{"formula": "Y2Cu4GeSi3", "sg": "P-4m2, no. 115", "xc": "DFT (r2SCAN)", "states at the Fermi level [per eV per atom]": 0.33}
{"formula": "CaY5", "sg": "Cm, no. 8", "xc": "DFT (r2SCAN)", "states at the Fermi level [per eV per atom]": 0.86}
{"formula": "Mg2HfRh4Sn", "sg": "P4/mmm, no. 123", "xc": "DFT (r2SCAN)", "states at the Fermi level [per eV per atom]": 0.26}
{"formula": "SrZrNi2As2", "sg": "P63/mmc", "xc": "DFT (r2SCAN)", "states at the Fermi level [per eV per atom]": 0.34}
{"formula": "Cu9Se8", "sg": "R3m, no. 160", "xc": "DFT (r2SCAN)", "states at the Fermi level [per eV per atom]": 0.74}
{"formula": "Sc2TaNbGe2", "sg": "P-4m2, no. 115", "xc": "DFT (r2SCAN)", "states at the Fermi level [per eV per atom]": 0.43}
{"formula": "MgFeGa4", "sg": "Pmma", "xc": "DFT (r2SCAN)", "states at the Fermi level [per eV per atom]": 0.24}
{"formula": "YZrTe3", "sg": "C2/m", "xc": "r²SCAN+rVV10", "states at the Fermi level [per eV per atom]": 0.50}